Calculated properties

At the DFT-r2SCAN level, V3Eu5O7S6 (Pmmn, no. 59) shows a D(EF) of 0.89 per eV per atom.
At the r2SCAN+rVV10 level, PdLa4Se2S (P2/m, no. 10) shows a D(EF) of 0.58 per eV per atom.
According to DFT-r2SCAN, Ga8FeY2 (P4/mmm, no. 123) has a D(EF) of 0.33 per eV per atom.
At the DFT-r2SCAN level, Co2PtTe4 (Fd-3m) shows a D(EF) of 0.32 per eV per atom.
According to DFT-r2SCAN, GaRu5Ti2B2 (P4/mbm, no. 127) has a D(EF) of 0.53 per eV per atom.
At the DFT-r2SCAN level, Ce4Fe3B6 (R-3m) shows a D(EF) of 0.64 per eV per atom.
At the DFT-r2SCAN level, Zn10Pd2Ca (Fmmm, no. 69) shows a D(EF) of 0.35 per eV per atom.
At the DFT-r2SCAN level, AlIrMnV (F-43m, no. 216) shows a D(EF) of 0.11 per eV per atom.
At the DFT-r2SCAN level, In4PtPdY2 (Amm2, no. 38) shows a D(EF) of 0.38 per eV per atom.
At the r2SCAN+rVV10 level, BiSrF6 (R-3m, no. 166) shows a D(EF) of 0.15 per eV per atom.
At the DFT-r2SCAN level, Re2Yb (P6_3/mmc, no. 194) shows a D(EF) of 1.16 per eV per atom.
According to r2SCAN+rVV10, RuSb4 (C2/c, no. 15) has a D(EF) of 0.033 per eV per atom.
At the DFT-r2SCAN level, AlPd5Ti (P4/mmm, no. 123) shows a D(EF) of 0.20 per eV per atom.
According to DFT-r2SCAN, VTi7N8 (Fm-3m, no. 225) has a D(EF) of 0.36 per eV per atom.
According to DFT-r2SCAN, FeVAs2 (Pmc2_1, no. 26) has a D(EF) of 0.40 per eV per atom.
At the DFT-r2SCAN level, ZnRh4Hf2Sc (R-3m, no. 166) shows a D(EF) of 0.59 per eV per atom.
According to DFT-r2SCAN, SnGaAu4 (C2/m, no. 12) has a D(EF) of 0.29 per eV per atom.
According to DFT-r2SCAN, Zn4PtLa2Ge3 (P-4m2, no. 115) has a D(EF) of 0.35 per eV per atom.
According to DFT-r2SCAN, Al2Pd3Sr3 (Pnma, no. 62) has a D(EF) of 0.38 per eV per atom.
According to DFT-r2SCAN, Sr6TiIr2O12 (C2/m) has a D(EF) of 0.12 per eV per atom.
According to r2SCAN+U, Sr2Ti2O5 (Pbam) has a D(EF) of 0.011 per eV per atom.
At the DFT-r2SCAN level, Y5CN4 (R-3m) shows a D(EF) of 0.16 per eV per atom.
According to DFT-r2SCAN, NiZr2Si (P2_1/m, no. 11) has a D(EF) of 0.81 per eV per atom.
At the DFT-r2SCAN level, AlNiCoSc (F-43m, no. 216) shows a D(EF) of 0.37 per eV per atom.